1. Ni4SiTi3 [Pm, No. 6]: DFT (PBEsol) average first-shell bond length around the Ti site 2.527 angstrom